First-principles data

r²SCAN+U+rVV10 run on trigonal NiMn2O8 (P-3), 300 K finished: median group velocity v_g of the heat carriers in the direction of maximum thermal conductivity = 2.2 km s⁻¹, median relaxation time τ of the heat carriers in the direction of maximum thermal conductivity = 6.2 ps
HSE06+SOC run on trigonal lead metaantimonate (P-31m), free holes finished: peak thermoelectric power factor per relaxation time at 600 K for a thermopower magnitude of 100 μV/K or more = 22 ×10¹⁰ W/(m K² s)
r2SCAN run on triclinic Sr2Cu(SeO3)3 (P-1) finished: formation energy relative to the convex hull = 3 meV per atom, cohesion energy = 4.35 eV atom⁻¹, mass density = 4.59 g/cm^3
r2SCAN run on rhombohedral Ti3O2 (R-3c) finished: phonon energy at 50% accumulation of the 77 K electrical resistivity = 21 meV
HSE06+SOC run on trigonal CaZrTeO6 (P-31c), negative charge carriers (e⁻) finished: Seebeck coefficient S at T = 900 K and doping concentration 1e+18 cm⁻³ = -685 uV/K, Seebeck coefficient S at T = 900 K and doping concentration 1e+19 cm⁻³ = -487 uV/K, Seebeck coefficient S at T = 900 K and doping concentration 1e+20 cm⁻³ = -291 uV/K, Seebeck coefficient S at T = 900 K and doping concentration 1e+21 cm⁻³ = -106 uV/K
r²SCAN+rVV10 run on cubic ordered Cd0.875Zn0.125Te (F-43m) finished: √⟨u²⟩ per Cartesian component for Cd at 0 K = 0.049 Å, √⟨u²⟩ per Cartesian component for Zn at 0 K = 0.053 Å, √⟨u²⟩ per Cartesian component for Te at 0 K = 0.043 Å
r2SCAN run on trigonal CaAl2C2 (P-3m1) finished: maximum phonon frequency = 757 cm^-1, highest Γ-point LO phonon wavenumber = 757 cm^-1, mean phonon frequency = 410 cm^-1, Debye characteristic temperature from the first moment of the phonon spectrum = 787 K, width of the largest phonon bandgap = 0 cm^-1, zero-point energy = 76.3 meV per atom
r2SCAN run on monoclinic ordered BaGe0.5Si1.5O5 (P21) finished: ω_LO,max = 1144 cm^-1